Calculated properties

When the W-doped (11-23)[1-100] symmetric tilt GB in hcp Ru (substituting on the most open Ru site, one solute atom per 0.83 nm²) is calculated with r²SCAN (remark: this method missed its lab check), the solute binding energy relative to a substitutional site in bulk Ru, negative if bound is -0.30 eV.